Within transition-state theory on optB88-vdW//r2SCAN+rVV10 (no better than guessing on published processes), the initial uptake of tetrakis(dimethylamido)hafnium after the inhibitor (dimethylamino)trimethylsilane (100 Pa; a layer with a one-molecule gap in each cell wherever it stays) on bare W(110) versus amorphous TiO2 with 4.1 OH per nm² (precursor at 10 Pa) (remark: r2SCAN+rVV10 missed its lab check on sticking probabilities; first steps on ideal surfaces, not a film's selectivity; one patch of a glass that a learned potential made; this approach missed its lab check on selectivity; uptake on TiO2 may be too low; uptake on W(110) may be too high) is found to have a log10 of the uptake selectivity for W(110) over TiO₂ (ratio of rates) at 150 °C of 0.0 and a log10 of the uptake selectivity for W(110) over TiO₂ (ratio of rates) at 250 °C of 0.3.